The band of the symmetric C-H stretch of CH3 bonded to O (3 modes per cell) at the reacting site after the step O-H* + Si(nPr)(OMe)3 → O-Si(OMe)3* + C3H8 on α-cristobalite SiO2(101) with a single-silanol density of 4.9 nm⁻² (computational cell 1.6 nm² in area) was studied in GGA-PBEsol (remark: not checked against measurements; the product may have lower forms; rough, from few k-points), where its integrated IR absorption intensity per cell, summed over both in-plane polarisations equals 100 km/mol.